DFT results

interstitial H near the interface of amorphous Al2O3 on bixbyite In2O3(001), 2.1 Å into the bixbyite In2O3 from interface 1, bonded to 1 O at charge +1, bonded to 1 In at charge -1 / r2SCAN (remark: one site in one model; a metastable level in HSE06; not converged with the cell's size; the same calculation in HSE06 missed its lab check) / ε(0/-1) − E_VBM of bixbyite In2O3: 1.50 eV